{"compound": "low-density amorphous InGaZnO4 (5.24 g/cm³)", "system": "O atom (bonded to 1 In and 2 Ga at 1.83 to 2.20 Å), pristine structure from quench run 3", "method": "LAK on r2SCAN geometries", "remark": "such values missed their lab check; a learned potential made the glass", "C_Q(¹⁷O) [MHz]": 6.00}